* Y3Pd12Ag (space group P4/mmm), neutral Y vacancy (site 2 of 2), 32-atom cell, from the pure elements: r2SCAN+rVV10 E_f 5.49 eV
* platinum rhodium sulfide (PtRh2S4) (space group #141), neutral platinum on the rhodium site, vs. pure elements, 28 atoms/cell: PET-OMAD-S (machine-learned potential) (remark: doubtful: the cell isn't fully relaxed) E_f 0.24 eV
* calcium nickel arsenide (Ca6NiAs2) (space group #189), neutral nickel on the arsenic site, vs. pure elements, 27 atoms/cell: r2SCAN E_f 3.73 eV
* lanthanum palladium phosphide (LaPd4P2) (space group #136), neutral phosphorus on the palladium site, vs. pure elements, 28 atoms/cell: HSE06 (remark: doubtful: it includes the strain energy of another functional's geometry) E_f 0.76 eV